Task: estimate the PBEsol on HSE06 geometries result for Sc incorporated on the Zr sublattice (Sc_Zr) in monoclinic zirconia (charge 0, spin 1/2, about C1 symmetry, nucleus: O with 3 Zr at 2.04 to 2.18 Å, 2.82 Å from the atom with the most spin) (remark: a lower, rearranged state exists).
Answer: ¹⁷O hyperfine coupling (Axx + Ayy + Azz)/3 -4.10 MHz, ¹⁷O dipolar hyperfine coupling T (A∥ = a_iso + 2T) -10.4 MHz, ¹⁷O quadrupole coupling constant -1.23 MHz and Voronoi atomic spin population ρ 0.067 electrons

Task: estimate the r2SCAN on HSE06 geometries result for the Y-vacancy pair (Y_La–v_O) in hexagonal lanthanum oxide (charge -1, spin 1/2, on the O site with 6 La at a mean 2.73 Å, about C1 symmetry, nucleus: O with 1 Y at 2.29 Å and 3 La at 2.31 to 2.35 Å, 4.56 Å from the atom with the most spin) (remark: this charge is never the stable one; the defect's images may have set the spin's place; in a test radical the isotropic part was over 25% off the all-electron value).
Answer: ¹⁷O hyperfine coupling (Axx + Ayy + Azz)/3 -4.18 MHz and ¹⁷O dipolar hyperfine coupling T (A∥ = a_iso + 2T) -3.58 MHz

Task: estimate the r2SCAN on HSE06 geometries result for C on O's site next to Ta on Hf's site in HfO2 in Pca21 (charge 0, spin 1/2, on the O site with 3 Hf at a mean 2.10 Å, about C1 symmetry, nucleus: O with 3 Hf at 2.03 to 2.13 Å, 2.91 Å from the atom with the most spin) (remark: this charge is never the stable one; the electron may be partly the host's own; in a test radical the isotropic part was over 25% off the all-electron value).
Answer: ¹⁷O hyperfine coupling (Axx + Ayy + Azz)/3 -9.50 MHz and ¹⁷O dipolar hyperfine coupling T (A∥ = a_iso + 2T) -2.90 MHz

Task: estimate the r2SCAN on HSE06 geometries result for the Ca-Cu pair (Ca_Al–Cu_i) in corundum (alumina) (charge +1, spin 1/2, about C1 symmetry, nucleus: O with 1 Cu at 1.91 Å and 4 Al at 1.91 to 2.10 Å, 1.91 Å from the atom with the most spin) (remark: in a test radical the isotropic part was over 25% off the all-electron value).
Answer: ¹⁷O hyperfine coupling (Axx + Ayy + Azz)/3 -40.1 MHz and ¹⁷O dipolar hyperfine coupling T (A∥ = a_iso + 2T) -17.0 MHz

Task: estimate the r2SCAN on HSE06 geometries result for Mo incorporated on the Ti sublattice (Mo_Ti) in antiferrodistortive strontium titanate (charge +1, spin 1/2, about C1 symmetry, nucleus: O with 1 Ti at 1.91 Å, 1 Mo at 2.02 Å and 2 Sr at 2.71 to 2.74 Å, 2.02 Å from the atom with the most spin) (remark: some of the distortion may be the host's own; in a test radical the isotropic part was over 25% off the all-electron value).
Answer: ¹⁷O hyperfine coupling (Axx + Ayy + Azz)/3 -0.59 MHz and ¹⁷O dipolar hyperfine coupling T (A∥ = a_iso + 2T) -3.16 MHz

Task: estimate the PBEsol on HSE06 geometries result for Mn incorporated on the Si sublattice (Mn_Si) in sinoite (disilicon dinitride oxide) (charge -2, spin 5/2, about C1 symmetry, nucleus: O with 1 Si at 1.56 Å and 1 Mn at 1.92 Å, 1.92 Å from the atom with the most spin).
Answer: ¹⁷O hyperfine coupling (Axx + Ayy + Azz)/3 -4.95 MHz, ¹⁷O dipolar hyperfine coupling T (A∥ = a_iso + 2T) -0.72 MHz, ¹⁷O quadrupole coupling constant -1.92 MHz and Voronoi atomic spin population ρ 0.123 electrons

Q: What does PBEsol on HSE06 geometries give for F on O's site next to Zn on Ga's site in β-Ga2O3 in C2/m (charge +1, spin 1/2, on the Ga site with 4 O at a mean 1.84 Å and the O site with 3 Ga at a mean 1.91 Å, about C1 symmetry, nucleus: O with 3 Ga at 1.88 to 2.04 Å, 2.39 Å from the atom with the most spin)?
A: The ¹⁷O hyperfine coupling (Axx + Ayy + Azz)/3 is -34.9 MHz, the ¹⁷O dipolar hyperfine coupling T (A∥ = a_iso + 2T) is -43.7 MHz, the ¹⁷O quadrupole coupling constant is 0.69 MHz and the Voronoi atomic spin population ρ is 0.277 electrons.

Q: What does DD-PBE0 on HSE06 geometries give for Mn incorporated on the Hf sublattice (Mn_Hf) in HZO (HfZrO4) in Pc (polar orthorhombic phase, Hf and Zr in alternate (001) planes, charge -1, spin 2, about C1 symmetry, nucleus: O with 1 Hf at 2.04 Å and 2 Zr at 2.04 to 2.14 Å, 2.71 Å from the atom with the most spin)?
A: The ¹⁷O hyperfine coupling (Axx + Ayy + Azz)/3 is -2.83 MHz, the ¹⁷O dipolar hyperfine coupling T (A∥ = a_iso + 2T) is -0.93 MHz, the ¹⁷O quadrupole coupling constant is 0.87 MHz and the Voronoi atomic spin population ρ is 0.015 electrons.

Task: estimate the PBEsol on HSE06 geometries result for O on C's site next to Ti on Si's site in 4H-SiC in P63mc (4H polytype, charge -1, spin 1/2, on the hexagonal site of C and the quasi-cubic site of Si, about Cs symmetry, nucleus: O with 2 Si at 1.68 Å and 1 Ti at 2.04 Å, part of the defect, 2.04 Å from the atom with the most spin).
Answer: ¹⁷O hyperfine coupling (Axx + Ayy + Azz)/3 4.82 MHz, ¹⁷O dipolar hyperfine coupling T (A∥ = a_iso + 2T) 0.42 MHz and Voronoi atomic spin population ρ 0.006 electrons

Task: estimate the PBEsol on HSE06 geometries result for the Hf-vacancy pair (Hf_Ge–v_Ge) in α-quartz germanium dioxide in P3121 (charge -1, spin 1/2, about C1 symmetry, nucleus: O with 1 Ge at 1.70 Å and 1 Hf at 2.10 Å, part of the defect, 2.51 Å from the atom with the most spin).
Answer: ¹⁷O hyperfine coupling (Axx + Ayy + Azz)/3 -10.0 MHz, ¹⁷O dipolar hyperfine coupling T (A∥ = a_iso + 2T) -7.36 MHz, ¹⁷O quadrupole coupling constant -6.52 MHz and Voronoi atomic spin population ρ 0.049 electrons

Task: estimate the r2SCAN on HSE06 geometries result for As on Si's site next to Hf on Si's site in α-quartz SiO2 in P3221 (charge 0, spin 1/2, about C1 symmetry, nucleus: O with 1 Si at 1.63 Å, 1 As at 1.86 Å and 1 Hf at 2.84 Å, 1.86 Å from the atom with the most spin) (remark: this charge is never the stable one; in a test radical the isotropic part was over 25% off the all-electron value).
Answer: ¹⁷O hyperfine coupling (Axx + Ayy + Azz)/3 -134 MHz and ¹⁷O dipolar hyperfine coupling T (A∥ = a_iso + 2T) -39.5 MHz

Task: estimate the PBEsol on HSE06 geometries result for the La-Ti pair (La_Hf–Ti_Hf) in zircon-type hafnium silicate (charge +1, spin 1, about C1 symmetry, nucleus: O with 1 Si at 1.66 Å and 2 Hf at 2.20 to 2.29 Å, 8.21 Å from the atom with the most spin).
Answer: ¹⁷O hyperfine coupling (Axx + Ayy + Azz)/3 -16.8 MHz, ¹⁷O dipolar hyperfine coupling T (A∥ = a_iso + 2T) -25.2 MHz and Voronoi atomic spin population ρ 0.316 electrons

Task: estimate the r2SCAN on HSE06 geometries result for the Mg-O pair (Mg_B–O_N) in h-boron nitride (at the measured lattice, charge -1, spin 1/2, about Cs symmetry, nucleus: O with 2 B at 1.40 to 1.41 Å and 1 Mg at 2.01 Å, part of the defect, 3.48 Å from the atom with the most spin) (remark: in a test radical the isotropic part was over 25% off the all-electron value).
Answer: ¹⁷O hyperfine coupling (Axx + Ayy + Azz)/3 -30.1 MHz and ¹⁷O dipolar hyperfine coupling T (A∥ = a_iso + 2T) -4.57 MHz

Q: What does DD-PBE0 on HSE06 geometries give for Ir incorporated on the Ti sublattice (Ir_Ti) in rutile titanium dioxide (charge +2, spin 3/2, about D2h symmetry, nucleus: O with 3 Ti at 1.93 to 2.00 Å, 4.56 Å from the atom with the most spin, mean of 8 alike)?
A: The ¹⁷O hyperfine coupling (Axx + Ayy + Azz)/3 is -0.18 MHz, the ¹⁷O dipolar hyperfine coupling T (A∥ = a_iso + 2T) is -0.40 MHz and the Voronoi atomic spin population ρ is 0.006 electrons.

Q: What does DFT-HSE06 give for Ga on Mg's site next to a vacancy of Mg in MgO in Fm-3m (charge 0, spin 1/2, about Cs symmetry, nucleus: O with 5 Mg at 2.00 to 2.05 Å, 3.05 Å from the atom with the most spin) (remark: HSE06, which gave the structure, may spread the hole too far)?
A: The ¹⁷O hyperfine coupling (Axx + Ayy + Azz)/3 is -3.49 MHz, the ¹⁷O dipolar hyperfine coupling T (A∥ = a_iso + 2T) is -6.02 MHz, the ¹⁷O quadrupole coupling constant is 1.06 MHz, the quadrupole asymmetry parameter is 0.61, the Voronoi atomic spin population ρ is 0.034 electrons and the site-projected net spin of s character (PAW sphere) is 0.001 electrons.

Q: What does PBEsol on HSE06 geometries give for Ga on Sn's site next to N on O's site in rutile SnO2 in P42/mnm (charge -1, spin 1/2, about C2v symmetry, nucleus: O with 3 Sn at 2.06 to 2.08 Å, 2.97 Å from the atom with the most spin, mean of 4 alike)?
A: The ¹⁷O hyperfine coupling (Axx + Ayy + Azz)/3 is -1.03 MHz, the ¹⁷O dipolar hyperfine coupling T (A∥ = a_iso + 2T) is -2.68 MHz, the ¹⁷O quadrupole coupling constant is 6.34 MHz and the Voronoi atomic spin population ρ is 0.015 electrons.

Q: What does DFT-HSE06 give for a vacancy of O next to interstitial H in ZrSiO4 in I41/amd (charge -2, spin 1/2, about C1 symmetry, nucleus: O with 1 Si at 1.62 Å and 2 Zr at 2.19 to 2.21 Å, 3.71 Å from the atom with the most spin)?
A: The ¹⁷O hyperfine coupling (Axx + Ayy + Azz)/3 is -6.46 MHz, the ¹⁷O dipolar hyperfine coupling T (A∥ = a_iso + 2T) is -2.16 MHz, the ¹⁷O quadrupole coupling constant is -2.79 MHz, the quadrupole asymmetry parameter is 0.87, the Voronoi atomic spin population ρ is 0.037 electrons and the site-projected net spin of s character (PAW sphere) is 0.001 electrons.

Task: estimate the DFT-HSE06 result for the N-Ti pair (N_O–Ti_In) in bixbyite indium oxide in Ia-3 (charge +1, spin 1/2, on the In site with 6 O at a mean 2.19 Å, about C1 symmetry, nucleus: O with 4 In at 2.14 to 2.23 Å, 2.87 Å from the atom with the most spin) (remark: this charge is never the stable one).
Answer: ¹⁷O hyperfine coupling (Axx + Ayy + Azz)/3 -7.38 MHz, ¹⁷O dipolar hyperfine coupling T (A∥ = a_iso + 2T) -5.04 MHz, ¹⁷O quadrupole coupling constant 1.28 MHz, quadrupole asymmetry parameter 0.32, Voronoi atomic spin population ρ 0.027 electrons and site-projected net spin of s character (PAW sphere) 0.001 electrons